Computed values

Calculations on InMe3 adsorbed on Ir(111), with a quarter layer of O in fcc hollows (2×2) (associative (non-dissociative) adsorption at 0.98 nm⁻²) with vdW-DF2 (remark: not checked against measurements; at best metastable, as a reacted form is lower in r2SCAN+rVV10) yield a binding energy to the surface (negative if bound) of -0.71 eV.
Calculations on benzaldehyde adsorbed on 4H-SiC(0001), with one OH on each top Si atom (coverage 1.02 per nm², intact) with rev-vdW-DF2//r²SCAN+rVV10 (remark: not checked against measurements; an idealized termination) yield a binding energy to the surface (negative if bound) of -0.52 eV.